Simulation summary

## Pd-Ga compound Pd5Ga (Pmmn)
DFT (PBEsol) results
elastic Debye temperature: 252.6 K

## Na3Ba3Sb2Bi (P-62m), +2.4% shear strain between [11-20] and [0001]
DFT (r2SCAN) results
mean electron mass: 0.24 m_e

## ordered Hg0.375Zn0.625S0.625Se0.375 (P3m1), +1% equibiaxial strain in (0001)
SOGGA results
energy relative to the unstrained cell: 1.324 meV/atom
mean in-plane stress, positive in tension: 1.042 GPa

## strontium manganese oxide Sr2MnO3 (C2/c), +2% equibiaxial strain in (001)
DFT (r2SCAN) results
remark: not the ground state; doubtful
computed band gap: 1.13 eV

## NpI3 (P63/m)
DFT (PBEsol) results
remark: not the ground state
elastic constant C33: 39.08 GPa
elastic constant C44: 26.58 GPa
Poisson's ratio (Hill average): 0.280
longitudinal speed of sound in a polycrystal: 2.540 km/s
transverse speed of sound in a polycrystal: 1.405 km/s
elastic Debye temperature: 141.5 K

## ordered Zr0.5Ti0.5FeIrGa (I-4)
PET-OMat-S (machine-learned potential) results
transverse speed of sound in a polycrystal: 2.584 km/s
elastic Debye temperature: 355.4 K

## Ca3CoO (Pm-3m)
DFT (PBEsol) results
remark: without LO-TO splitting
top optical phonon: 328 cm-1

## tantalum vanadium nitride Ta2V3N5 (P-6m2)
DFT (r2SCAN) results
density of states within about 0.2 eV of the Fermi level: 0.078 states/eV per atom

## Heusler AlCo2Ta, -2% equibiaxial strain in (110)
DFT (PBEsol) results
volume: 12.4 Å³/atom

## ordered Zn0.8Cd0.2S0.8Te0.2 (I4/m)
DFT (PBEsol) results
volume: 18.1 Å³/atom

## Ta-V-Ni-Hg compound TaV2Ni6Hg3 (Cmmm)
AM05 results
density of states within about 0.4 eV of the Fermi level: 0.981 states/eV per atom

## Pd-Ni-Au-In compound PdNi2Au2In (P3m1)
DFT (r2SCAN) results
remark: doubtful: this method may have relaxed the cell to another structure than the given one
reflectance at 589 nm: 55.98 %
refractive index at 589 nm: 2.390
extinction coefficient at 589 nm: 3.198
refractive index at 193 nm: 1.430
extinction coefficient at 193 nm: 1.725

## C18H16N2S4 (P-1)
rVV10 results
volume: 11.1 Å³/atom

## Rh-Co-Ni compound Rh4Co5Ni (P-6m2)
PBEsol+DMFT results
largest lasting moment of a d shell in the paramagnet: 0.950 μB
largest instantaneous moment of a d shell: 1.688 μB
mass enhancement of the quasiparticles: 2.153

## BiS2 (C2/m)
HSE06+D3 results
remark: doubtful
mean electron mass: 0.28 m_e

## Ge3SnSSe3 (Cm)
DFT (PBEsol) results
energy of formation: -0.28 eV/atom

## hafnium niobium oxide Hf3NbO8 (Cmmm), ε_[010] = +4.5%, uniaxial
PBEsol+DMFT results
largest lasting moment of a d shell in the paramagnet: 0.941 μB
largest instantaneous moment of a d shell: 1.484 μB

## Zr-Ti-Bi compound Zr2TiBi (Cmcm)
DFT (PBEsol) results
density of states within about 0.2 eV of the Fermi level: 1.116 states/eV per atom

## Mo7Ru (Im-3m)
DFT (PBEsol) results
bulk modulus: 284 GPa

## Hg2Mg3S4Se (I-4m2)
WC results
computed smallest direct gap: 1.226 eV

## Pd-Ag-Al compound Pd4Ag3Al (I4/mmm)
BLYP results
remark: doubtful: it includes the strain energy of another functional's geometry
energy of formation: -0.26 eV/atom

## Mo2Nb2CN3 (P3m1), ε_[0001] = +2.4%, uniaxial
DFT (PBEsol) results
density of states within about 0.2 eV of the Fermi level: 0.358 states/eV per atom
energy relative to the unstrained cell: 10.89 meV/atom
uniaxial stress, positive in tension: 14.38 GPa

## In2GaAl2BAs6 (P1), P1 order with 60% unlike pairs
PET-OMAD-S+D3(BJ) (machine-learned potential) results
longitudinal speed of sound in a polycrystal: 4.791 km/s
transverse speed of sound in a polycrystal: 2.614 km/s
elastic Debye temperature: 309.6 K

## Sc-Pt compound ScPt7 (Fm-3m)
DFT (r2SCAN) results
energy of formation: -0.56 eV/atom